Simulation summary

crystal; space group; theory; result
ZrSi2O6; C2/c; DFT-r2SCAN; "density ρ 3.50 g/cc; energy relative to the most stable decomposition products 58 meV/atom; cohesive energy Ec 6.79 eV/atom"
trigonal Li2In2Sn intermetallic; P-3m1; r2SCAN+rVV10; "density ρ 5.66 g/cc; energy relative to the most stable decomposition products 91 meV/atom; cohesive energy Ec 2.63 eV/atom; electronic DOS g(EF) 0.32 per eV per atom"